First-principles data

According to CCSD(T) embedded in RPA+, migration of the Ar interstitial in α-quartz GeO2 (q = 0) (remark: this method missed its lab check) has a migration energy along the [0 0 1] direction of 0.24 eV. According to RPA+ on HSE06's orbitals, migration of the Ge interstitial in zinc-blende BN (q = +2) (remark: this method missed its lab check) has an activation energy for 3D migration of 4.94 eV.